crystal, space group, theory, field gradient Vzz (Cu) [×10²¹ V/m²], field gradient's asymmetry (Cu), quadrupole coupling size (Cu) [MHz], highest NQR line (Cu) [MHz], field gradient Vzz (O) [×10²¹ V/m²], field gradient's asymmetry (O)
tetragonal BiCu2O2S2Y, No. 99, DFT-r2SCAN, -0.91, 0.97, 4.82, 2.76, -4.37, 0.54